First-principles data

one-shot HSE06 on r2SCAN+rVV10 orbitals and geometries gives a free-standing (101) slab of polar orthorhombic (Pca21) ZrO₂ with 12 cation layers (polar axis [001], positive face: F⁻ added, negative face: O → F, 1 each per 37 Å²) (remark: not checked against measurements; rough, as the bare film leaves this phase) an energy change relative to the clean slab per surface charge pair added, with HF uptake and H₂O release (negative if favourable) of -2.908 eV. r2SCAN+rVV10 gives a free-standing (100) film of 6 cation layers cut from polar orthorhombic (Pca21) Hf0.5Zr0.5O2 (polar axis c, Hf and Zr in alternate planes, with 2 × (O replaced by NH) on each face per 26 Å² cell) (remark: not checked against measurements; the bare film is only metastable) a reaction energy ΔE per replacement of O with NH on the pristine film, consuming NH₃ and releasing H₂O (negative if favourable) of 1.084 eV. PBEsol on r2SCAN+rVV10 geometries predicts that a free-standing (101) slab of polar orthorhombic (Pca21) HfO₂ with 8 cation layers (bulk P along [001], HF surface density of 3 per 36 Å² on each of the two faces) (remark: not checked against measurements; includes the effect of the field from its faces' net charge; the bare film is only metastable; it may have no barrier to the lower form; only metastable) has an E_ads per HF on the clean slab (negative if exothermic) of -1.931 eV.